DFT results

r²SCAN run on PdSiTe (Pca2₁, No. 29), +2% biaxial strain in the (100) plane finished: longest distance from Te to its first shell of neighbours = 2.890 Å, strain normal to the (100) plane = -1.113 %
GGA-PBEsol run on Ca₂CuInO₃S (P4/nmm, No. 129) finished: calculated smallest direct gap = 0.743 eV